Compound	Symmetry	System	Method	Result
tetragonal Na$_2$Zn$_{11}$S$_{12}$	P$\bar{4}$m2	-	r²SCAN+rVV10	shear modulus 35 GPa; Young's modulus 90 GPa
Li2HgGeO4	I-42m	-	HSE	theoretical least direct gap 3.12 eV; density 6.15 g/cm³
monoclinic LiVO$_2$(OH)$_2$	P2$_1$	-	r²SCAN	shear modulus 8 GPa; Young's modulus 21 GPa
orthorhombic BaBiO$_2$Cl	Cmcm	-	r²SCAN	formation energy -2.24 eV per atom
PbLaBi4OSe8	Cm	(001) surface	r²SCAN	adsorption energy of whole H2O in r2SCAN -0.79 eV
trigonal NaRhS$_2$ (10$\bar{1}$0) surface	P$\bar{3}$m1	-	r²SCAN	surface energy 0.83 J/m²
triclinic Lu$_6$Y$_5$AgO$_{18}$	P$\bar{1}$	-	r²SCAN	formation energy -3.44 eV per atom
half-Heusler FeNiSb	-	-	r²SCAN	density 7.95 g/cm³; energy above competing phases 107 meV/atom; cohesive energy 4.02 eV/atom; states at Fermi level 0.10 per eV per atom
cubic Nd$_2$Pt$_2$O$_7$	Fd$\bar{3}$m	-	r²SCAN	formation energy -2.13 eV per atom
tetragonal LiZnAsO$_4$	I$\bar{4}$	-	r²SCAN	magnetic moment 0.00 μB per atom
triclinic Li$_2$Sn$_3$O$_7$	P$\bar{1}$	aluminum on the tin site	r²SCAN+rVV10, against HSE06's band edges	defect's donor level, below the conduction-band bottom 2.94 eV; defect's acceptor level, above the valence-band top 1.66 eV; defect's deepest level, from the nearer band edge 1.66 eV
ZrNiGe	P-62m	-	r²SCAN	formation energy -0.76 eV per atom
CuBe3AlO5	P63mc	(10-10) surface	r²SCAN+U	surface energy 1.30 J/m²
rhombohedral CaAl$_3$ (10$\bar{1}$4) surface	R$\bar{3}$m	-	r²SCAN	work function 3.11 eV
hexagonal Sc$_2$GeSe (10$\bar{1}$1) surface	P6$_3$/mmc	-	r²SCAN	surface energy 1.11 J/m²
orthorhombic Rh$_5$Cd$_2$SiB$_2$	Pmc2$_1$	-	r²SCAN	magnetic moment 0.00 μB per atom